According to DFT (PBEsol), SrMg3SnN4(010) (No. 8) (6.9 Å thin film) has a surface formation energy of 1.49 J/m2. According to rVV10, a neutral Hf vacancy (next to 4 S and 2 Se) in Hf3TiS2Se6 (No. 12) (calculated in a cell of 36 atoms) has a mean density of states in a window of roughly ±0.4 eV centred on EF of 0.382 states/eV per atom. According to HSE06 hybrid DFT, AgNCO (No. 148) has a calculated largest energy gap near the Fermi level of 4.229 eV and a calculated energy of the lowest unoccupied state relative to the highest occupied state of 4.229 eV. According to HSE06 hybrid DFT, Ti2MoAl3(100) (No. 65) (4.1 Å thin film) has a calculated electronic band gap of 0.00 eV.